First-principles data

With MN15, we obtain for CaBi2O6 (space group P-31m) ((10-10) in-plane biaxial strain of -0.5%) a computed band gap of 4.43 eV.

With HSE06 hybrid DFT, we obtain for Hf3Zr6Ti3Fe2Se4 (space group P31m) (under 3 GPa pressure) a computed band gap of 0.00 eV.

With HSE06 hybrid DFT, we obtain for Al4B3P3As4 (space group R3m) (+0.75% axial strain in the [0001] direction) a computed band gap of 1.16 eV.

Calculations on ZnCdHg4Se2Te4 (space group C2) with GW (G0W0@PBEsol) yield a computed band gap of 1.87 eV.

With DFT (PBEsol), we obtain for HfZrNi8As4 (space group Cmmm) a computed band gap of 0.00 eV.

Calculations on MgHf2N (space group C2/m) with HSE06 hybrid DFT yield a computed band gap of 0.00 eV.

Calculations on Ba2PbUO6 (space group Fm-3m) with r2SCAN meta-GGA yield a computed band gap of 1.21 eV.

Calculations on Co3Ni5 (space group I-4m2) (keeping the Rh3Ni5 lattice) with DFT (PBEsol) yield a computed band gap of 0.00 eV.